Computed values

According to HSE06, Mn4NiMgSr2O12 [C2/m, No. 12] has a calculated least direct gap of 3.41 eV.